DFT results

- clean AlN(101̄0), surface Al atom (bonded to 3 N, and to N of the adsorbate; 0.1 Å above the adsorbate-free surface's top heavy atom; one of 3 alike) beside reacted W(NtBu)2(NMe2)2 (split into C10H24N3W (on Al and N) and C2H6N (on Al)), surface concentration Γ = 0.59 nm⁻²: r2SCAN ΔSCF on r2SCAN+rVV10 geometries (remark: its lab check passed, but had no case like this; its calibration, in a metal, may not carry over; other products may be lower) Al 2p3/2 core-level binding energy (CLBE, from the surface's pre-adsorption vacuum level, aligned to one measured peak) 77.63 eV
- hydroxylated α-Al₂O₃ (0001) facet with bridge-bonded OH at a surface concentration of 15.3/nm², Al atom (in a molecule with no bond to the surface; bonded to 3 C) of intact adsorbed Al2Me6, surface concentration Γ = 0.73 nm⁻²: PBEsol ΔSCF on r2SCAN+rVV10 geometries (remark: its lab check passed, but had no case like this; partly dissociated, with a bond stretched by over 18%; its calibration, in a metal, may not carry over) Al 2p3/2 core-level binding energy (CLBE, from the surface's pre-adsorption vacuum level, aligned to one measured peak) 76.78 eV